Calculated properties

Calculations on monoclinic (P21/c) ZrO2 (clamped to the polar phase's (001) plane at +3% biaxial strain, in its own lowest orientation) with DFT-LDA (remark: not checked against measurements) yield a mean static dielectric constant at fixed strain of 19.7, an ε$_{zz}$(0) at fixed strain, z along the film normal, long and twofold axes perpendicular to z of 22.0, a mean high-frequency relative permittivity of 5.27, a minimum principal static dielectric constant (clamped, constant strain) of 16.7, an intermediate principal static κ at fixed strain of 20.5 and a largest principal static dielectric constant at fixed strain of 22.0. With r2SCAN meta-GGA, we obtain for monoclinic Hf$_{0.5}$Zr$_{0.5}$O$_{2}$, space group P21/c, with Ti substituted on 6.25% of the cation sublattice (epitaxially strained to the (111) plane of the polar phase at +3% biaxial strain, in its own lowest-energy orientation, single Hf$_{15}$Zr$_{15}$Ti$_{2}$O$_{64}$ SQS) (remark: not checked against measurements) a mean static dielectric constant at fixed strain of 22.0, a static ε^S$_{33}$ in the film frame, long axis at ~55° and twofold axis at ~55° to the film normal, normal within the obtuse monoclinic angle of 22.2, a mean high-frequency relative permittivity of 4.94, a minimum principal static dielectric constant (clamped, constant strain) of 17.0, an intermediate principal static κ at fixed strain of 23.1 and a largest principal static dielectric constant at fixed strain of 25.9.